First-principles data

Crystal; Symmetry; System; Method; Remark; Result
ZnAg₂GeS₄; Pc; carriers: electrons; HSE06; -; "electron mass in HSE06, in the lightest direction 0.20 mₑ; electron mass in HSE06, in the heaviest direction 0.23 mₑ; assured density-of-states mass of the electrons in HSE06 0.21 mₑ; complexity factor of the electrons in HSE06 0.9; assured complexity factor of the electrons in HSE06 0.9; least vertical distance from the electrons' band to the next, near its edge, in HSE06 0.89 eV"
ilmenite-type zinc metatitanate; R3̄; carriers: electrons; HSE06; -; "electron mass in HSE06, in the lightest direction 2.57 mₑ; electron mass in HSE06, in the heaviest direction 6.13 mₑ; assured density-of-states mass of the electrons in HSE06 9.81 mₑ; complexity factor of the electrons in HSE06 7.9; assured complexity factor of the electrons in HSE06 7.6; least vertical distance from the electrons' band to the next, near its edge, in HSE06 0.09 eV"
beta-GeS2; P21/c; carriers: electrons; HSE06; -; "electron mass in HSE06, in the lightest direction 0.31 mₑ; electron mass in HSE06, in the heaviest direction 9.72 mₑ; assured density-of-states mass of the electrons in HSE06 1.57 mₑ; complexity factor of the electrons in HSE06 2.8; assured complexity factor of the electrons in HSE06 2.8; least vertical distance from the electrons' band to the next, near its edge, in HSE06 0.02 eV"
In₂GeTe; I4̄2d; carriers: electrons; HSE06; -; "electron mass in HSE06, in the lightest direction 0.03 mₑ; electron mass in HSE06, in the heaviest direction 0.04 mₑ; assured density-of-states mass of the electrons in HSE06 0.03 mₑ; complexity factor of the electrons in HSE06 0.8; assured complexity factor of the electrons in HSE06 0.8; least vertical distance from the electrons' band to the next, near its edge, in HSE06 1.18 eV"
zincblende aluminium nitride; -; carriers: electrons; HSE06; -; "electron mass in HSE06, in the lightest direction 0.37 mₑ; electron mass in HSE06, in the heaviest direction 0.37 mₑ; assured density-of-states mass of the electrons in HSE06 0.77 mₑ; complexity factor of the electrons in HSE06 3; assured complexity factor of the electrons in HSE06 3"
ZnAg₂SiTe₄; I4̄; carriers: electrons; HSE06; -; "electron mass in HSE06, in the lightest direction 0.13 mₑ; electron mass in HSE06, in the heaviest direction 0.14 mₑ; assured density-of-states mass of the electrons in HSE06 0.13 mₑ; complexity factor of the electrons in HSE06 0.9; assured complexity factor of the electrons in HSE06 0.9; least vertical distance from the electrons' band to the next, near its edge, in HSE06 0.84 eV"
GaCu₂BS₄; I4̄; carriers: electrons; HSE06; -; "electron mass in HSE06, in the lightest direction 0.40 mₑ; electron mass in HSE06, in the heaviest direction 0.82 mₑ; assured density-of-states mass of the electrons in HSE06 0.75 mₑ; complexity factor of the electrons in HSE06 2; assured complexity factor of the electrons in HSE06 1.9; least vertical distance from the electrons' band to the next, near its edge, in HSE06 0.03 eV"
FeBrCl; Cmc2₁; carriers: electrons; HSE06; without spin-orbit coupling; "electron mass in HSE06, in the lightest direction 0.59 mₑ; assured density-of-states mass of the electrons in HSE06 2.89 mₑ; complexity factor of the electrons in HSE06 2.6; assured complexity factor of the electrons in HSE06 2.6; least vertical distance from the electrons' band to the next, near its edge, in HSE06 1.13 eV; least vertical distance from the electrons' band to the next, near its edge, in HSE06, up to 5 eV 1.13 eV"
Sr₂Sb₂O₇ (strontium pyroantimonate); Imma; carriers: electrons; HSE06; -; "electron mass in HSE06, in the lightest direction 0.32 mₑ; electron mass in HSE06, in the heaviest direction 0.36 mₑ; assured density-of-states mass of the electrons in HSE06 0.34 mₑ; complexity factor of the electrons in HSE06 1; assured complexity factor of the electrons in HSE06 1; least vertical distance from the electrons' band to the next, near its edge, in HSE06, up to 5 eV 3.24 eV"
Ba3Ti3O6(BO3)2; P-62m; carriers: electrons; HSE06; -; "electron mass in HSE06, in the lightest direction 0.55 mₑ; electron mass in HSE06, in the heaviest direction 2.64 mₑ; assured density-of-states mass of the electrons in HSE06 1.38 mₑ; complexity factor of the electrons in HSE06 1.3; assured complexity factor of the electrons in HSE06 1.3; least vertical distance from the electrons' band to the next, near its edge, in HSE06 0.45 eV"
Cd₂BaO₃; Imm2; carriers: electrons; HSE06; -; "electron mass in HSE06, in the lightest direction 0.27 mₑ; electron mass in HSE06, in the heaviest direction 0.31 mₑ; assured density-of-states mass of the electrons in HSE06 0.29 mₑ; complexity factor of the electrons in HSE06 1; assured complexity factor of the electrons in HSE06 1; least vertical distance from the electrons' band to the next, near its edge, in HSE06, up to 5 eV 3.41 eV"
Ga₄GeSb₂Te; I4̄; carriers: electrons; HSE06; -; "electron mass in HSE06, in the lightest direction 0.06 mₑ; electron mass in HSE06, in the heaviest direction 0.08 mₑ; assured density-of-states mass of the electrons in HSE06 0.05 mₑ; complexity factor of the electrons in HSE06 1; assured complexity factor of the electrons in HSE06 0.9; least vertical distance from the electrons' band to the next, near its edge, in HSE06 0.31 eV"
CdAg₂SiTe₄; I4̄; carriers: electrons; HSE06; -; "electron mass in HSE06, in the lightest direction 0.13 mₑ; electron mass in HSE06, in the heaviest direction 0.13 mₑ; assured density-of-states mass of the electrons in HSE06 0.12 mₑ; complexity factor of the electrons in HSE06 0.9; assured complexity factor of the electrons in HSE06 0.9; least vertical distance from the electrons' band to the next, near its edge, in HSE06 1.02 eV"
In₃SbTe₃; Cm; carriers: electrons; HSE06; -; "electron mass in HSE06, in the lightest direction 0.09 mₑ; electron mass in HSE06, in the heaviest direction 0.18 mₑ; assured density-of-states mass of the electrons in HSE06 0.10 mₑ; complexity factor of the electrons in HSE06 0.9; assured complexity factor of the electrons in HSE06 0.9; least vertical distance from the electrons' band to the next, near its edge, in HSE06 0.46 eV"
Ga₂Sr₃N₄; Pnna; carriers: electrons; HSE06; -; "electron mass in HSE06, in the lightest direction 0.26 mₑ; electron mass in HSE06, in the heaviest direction 0.32 mₑ; assured density-of-states mass of the electrons in HSE06 0.27 mₑ; complexity factor of the electrons in HSE06 1; assured complexity factor of the electrons in HSE06 1; least vertical distance from the electrons' band to the next, near its edge, in HSE06 1.2 eV"
Zn₂CaAs₂; P3̄m1; carriers: electrons; HSE06; -; "electron mass in HSE06, in the lightest direction 0.14 mₑ; electron mass in HSE06, in the heaviest direction 2.37 mₑ; assured density-of-states mass of the electrons in HSE06 0.36 mₑ; complexity factor of the electrons in HSE06 2.7; assured complexity factor of the electrons in HSE06 2.5; least vertical distance from the electrons' band to the next, near its edge, in HSE06 0.53 eV"